Within HSE06 on r2SCAN geometries, a Ga atom (bonded to 4 O; 2.74 Å from the defect) at an O vacancy (charge +2; the missing O was bonded to 2 In and 1 Ga; nearest metals In at 1.9 Å, In at 2.5 Å, Ga at 2.7 Å, Ga at 3.4 Å and In at 3.8 Å) in low-density amorphous InGaZnO4 (4.75 g/cm³) (remark: such values missed their lab check; a learned potential made the glass) is found to have a ⁷¹Ga quadrupole coupling constant (C_Q) of -25.0 MHz.